cubic Dy2O3, chromium interstitial defect by DD-RSH-CAM => distance from the Cr atom to its nearest neighbour, O (charge +4) 1.75 Å, distance from the Cr atom to its nearest neighbour, O (charge +3) 2.02 Å, distance from the Cr atom to its nearest neighbour, O (charge +2) 2.08 Å, distance from the Cr atom to its nearest neighbour, O (charge +1) 2.31 Å, distance from the Cr atom to its nearest neighbour, O (charge 0) 1.99 Å